DFT results

Formula & Symmetry & Functional & V/N [Å³ per atom] \\
\hline
Ba$_{2}$BiBr & R$\bar{3}$m, no. 166 & DFT (r2SCAN) & 43.6 \\